N$_{2}$H$_{8}$AtCl (space group F-43m, cubic) by MS1 → volume 12.4 Å³/atom
ordered Sn$_{0.4}$Ge$_{0.6}$ (space group Imma, orthorhombic) by DFT-PBEsol → volume 27.5 Å³/atom
LaY$_{2}$F$_{3}$At$_{6}$ (space group Cm, monoclinic) by HSE06+D3(BJ) → formation energy -2.59 eV/atom
Hg$_{2}$InAlI$_{4}$ (space group P1, triclinic) by DFT-PBEsol (remark: doubtful: differences from other cells or methods may come from unequal k-meshes, smearings or other settings) → mean electronic relative permittivity 6.747